- cubic Laves phase SrPd₂(110) slab, outermost layer half a plane of Pd, subsurface SrPd: DFT (r2SCAN) work function φ 3.4 eV
- Rh₈Zn₅B₄(010) slab (Cmmm, No. 65), outermost layer half a plane of Zn, subsurface 2 Rh: DFT (r2SCAN) work function φ 4.0 eV
- Ca₅As₃(0001) slab (P6₃/mcm, No. 193), outermost layer Ca₃As₃, subsurface 2 Ca: r2SCAN+rVV10 work function φ 3.2 eV
- Sc₃Mn₃Al₇Si₅(0001) slab (P6₃/mmc, No. 194), outermost layer 3 Al, subsurface Si: DFT (r2SCAN) work function φ 4.5 eV
- MnIr₃Al₄(010) slab (Pmmm, No. 47), outermost layer Ir₂Al₂, subsurface MnIrAl₂: DFT (r2SCAN) work function φ 4.7 eV
- Sr₂Rh₅B₄(111) slab (Fmmm, No. 69), outermost layer Rh, subsurface Sr: DFT (r2SCAN) work function φ 3.3 eV
- Co2AlB2 (Cmmm), (111) surface, ending in B over Co: DFT (r2SCAN) work function φ 5.0 eV
- Sr₂RhIrO₆(001) slab (C2/m, No. 12), outermost layer SrO, subsurface O and Ir: DFT (r2SCAN) work function φ 2.2 eV
- V2Al5Ge5 (Cmcm), (021) surface, ending in Al over Ge, Al and Ge: DFT (r2SCAN) work function φ 4.5 eV
- DyCoSn(101) slab (Pnma, No. 62), outermost layer DySn, subsurface Dy: DFT (r2SCAN) work function φ 3.4 eV
- Sc₂PtCuGa₄(102) slab (Amm2, No. 38), outermost layer half a plane of Sc, subsurface 2 Ga: DFT (r2SCAN) work function φ 4.2 eV
- beta-MgPd₃(100) slab, outermost layer 2 Pd, subsurface MgPd: DFT (r2SCAN) work function φ 5.0 eV
- B2 GdCu(111) slab, outermost layer Cu, subsurface Gd: DFT (r2SCAN) work function φ 3.3 eV
- Zr₅CuSn₃(0001) slab (P6₃/mcm, No. 193), outermost layer ZrCu (out of Zr₂Cu), subsurface Zr₃Sn₃: DFT (r2SCAN) work function φ 3.5 eV
- Mg₁₅Si(101̄0) slab (P6̄m2, No. 187), outermost layer 4 Mg, subsurface 4 Mg and 4 Mg: DFT (r2SCAN) work function φ 3.6 eV
- Fe7Ir (P4/mmm), (001) surface, ending in 2 Fe over FeIr: DFT (r2SCAN) work function φ 3.6 eV
- LaRu₂RhB₂(001) slab (Cmmm, No. 65), outermost layer Ru₂Rh, subsurface LaB₂: DFT (r2SCAN) work function φ 4.3 eV
- La₃Cu₂Sn₂(101) slab (Immm, No. 71), outermost layer half a plane of La, subsurface La and Sn: DFT (r2SCAN) work function φ 2.7 eV
- SnC₂O₄(203̄) slab (C2/c, No. 15), outermost layer O, subsurface C: r2SCAN+rVV10 work function φ 4.0 eV
- Sr₂Ag₃Au(010) slab (Cm, No. 8), outermost layer Sr₂Ag₃Au, subsurface Sr₂Ag₃Au: DFT (r2SCAN) work function φ 3.2 eV
- Ta₃W(010) slab (Cmcm, No. 63), outermost layer Ta₃W, subsurface Ta₃W: DFT (r2SCAN) work function φ 4.8 eV
- Zr₃Au₂Al(100) slab (Fd3̄m, No. 227), outermost layer half a plane of Zr, subsurface 2 Au: DFT (r2SCAN) work function φ 4.2 eV
- U2Mo3Si4 (P21/c), (001) surface, ending in U over 2 Si: DFT (r2SCAN) work function φ 3.3 eV
- Mn₅Ga₂B₂(100) slab (Cmce, No. 64), outermost layer Ga, subsurface 2 Mn: DFT (r2SCAN) work function φ 4.6 eV